formula, system, theory, result
solid Ru(C5Me5)2, "molecular crystal, space group Cmce, 2 formula units per primitive cell, hypothetical packing copied from the Fe analogue", rev-vdW-DF2, ⟨Ru–C⟩ 2.181 Å; shortest intermolecular C···C distance 3.42 Å; nearest C–H distance between neighboring molecules 2.85 Å; shortest intermolecular H···H distance 2.37 Å
solid Ru(C6H5O)(C5H5) (C6H5O has SMILES [O-]C=C1C=CC=C1), "molecular crystal, space group P212121, 4 formula units per primitive cell, hypothetical packing copied from the Fe analogue", rev-vdW-DF2, ⟨Ru–C⟩ 2.187 Å; nearest C–H distance between neighboring molecules 2.64 Å; nearest O–H distance between neighboring molecules 2.41 Å; shortest intermolecular H···H distance 2.29 Å; nearest Ru–C distance between neighboring molecules 4.31 Å
"solid Ru(C9H12)(C6H10)(CO) (C9H12 has SMILES C1=CC2CC=CC(C1)C2, C6H10 has SMILES C=C(C)C(=C)C)", "P-1 phase, molecular solid, 2 formula units in each primitive cell", rev-vdW-DF2, ⟨Ru–C⟩ 2.189 Å; nearest C–H distance between neighboring molecules 2.66 Å; shortest intermolecular H···H distance 2.27 Å; nearest O–H distance between neighboring molecules 2.58 Å; nearest Ru–O distance between neighboring molecules 4.29 Å
solid Ru(C5H3BrI)(C5H5) (C5H3BrI has SMILES Brc1c[cH-]cc1I), "molecular crystal, space group P212121, 4 formula units per primitive cell, hypothetical packing copied from the Fe analogue", rev-vdW-DF2, ⟨Ru–C⟩ 2.181 Å; nearest I–Br distance between neighboring molecules 3.52 Å; nearest C–H distance between neighboring molecules 2.70 Å; nearest Br–C distance between neighboring molecules 3.40 Å; nearest Ru–C distance between neighboring molecules 4.38 Å
solid Ru(cod)(C7H7F) (C7H7F has SMILES Cc1ccc(F)cc1), "molecular crystal, space group P21/c, 4 formula units per primitive cell, an ordered model of a disordered crystal", rev-vdW-DF2, ⟨Ru–C⟩ 2.207 Å; nearest C–H distance between neighboring molecules 2.60 Å; shortest intermolecular H···H distance 2.20 Å; shortest intermolecular C···C distance 3.49 Å